Q: What does hybrid DFT (HSE06) give for CoF12O4S2Sb2 (space group P-1, #2)?
A: The high-frequency dielectric constant is 2.19, the refractive index n is 1.48, the Δn is 0.058, the sub-bandgap reflectance is 0.037 and the electronic polarisability is 20.7 Å³ per formula unit.

Task: estimate the r2SCAN and PBEsol+U result for AlCrIn2S6 (space group C2/c, #15).
Answer: high-frequency dielectric constant 8.64, lattice contribution to the permittivity ε_latt 8.26, refractive index n 2.94, Δn 0.127, sub-bandgap reflectance 0.242 and electronic polarisability 35.8 Å³ per formula unit

Q: What does r2SCAN and PBEsol+U give for YCu7O12 (space group Im-3)?
A: The high-frequency dielectric constant is 40.1, the lattice contribution to the permittivity ε_latt is 7.62, the refractive index n is 6.33, the Δn is 0.000, the sub-bandgap reflectance is 0.529 and the electronic polarisability is 41.8 Å³ per formula unit.

Task: estimate the r2SCAN and r2SCAN+rVV10 result for GeS5Sr4 (space group I4, #79) (remark: has imaginary modes).
Answer: high-frequency dielectric constant 5.18, refractive index n 2.28, Δn 0.094, sub-bandgap reflectance 0.152, electronic polarisability 36.5 Å³ per formula unit and highest polar LO phonon frequency 319 1/cm

Q: What does r2SCAN and r2SCAN+rVV10 give for As4Se8Si (space group F-43m, #216)?
A: The high-frequency dielectric constant is 13.0, the lattice contribution to the permittivity ε_latt is 14.3, the refractive index n is 3.61, the Δn is 0.000, the sub-bandgap reflectance is 0.321 and the electronic polarisability is 62.1 Å³ per formula unit.

Q: What does DFT (r2SCAN) give for BiLa3O7 (space group Cmcm, #63)?
A: The high-frequency dielectric constant is 4.61, the lattice contribution to the permittivity ε_latt is 28.1, the refractive index n is 2.15, the Δn is 0.060, the sub-bandgap reflectance is 0.133 and the electronic polarisability is 22.5 Å³ per formula unit.

Q: What does DFT (r2SCAN) give for AgAlCd2O4 (space group I-42m, #121)?
A: The high-frequency dielectric constant is 4.69, the lattice contribution to the permittivity ε_latt is 8.13, the refractive index n is 2.17, the Δn is 0.018, the sub-bandgap reflectance is 0.136 and the electronic polarisability is 15.1 Å³ per formula unit.

Q: What does hybrid DFT (HSE06) give for Ba3MgSb2O9 (space group P63/mmc)?
A: The high-frequency dielectric constant is 3.57, the refractive index n is 1.89, the Δn is 0.030, the sub-bandgap reflectance is 0.095 and the electronic polarisability is 23.7 Å³ per formula unit.